Simulation summary

monoclinic Cu2HgS3SeSn (Cm), H in an interstitial position by HSE06 -> (+1/0) defect level above the top of the valence band 0.62 eV, donor ionization energy (+1/0) 0.00 eV